Computed values

Q: What does r2SCAN give for a K(Ge) center in GeSi3 (space group P-4m2, #115) (an ordered alloy) (remark: may be far off, from a poor partition)?
A: The Bader charge of the K atom (defect charge 0) is 0.70 e.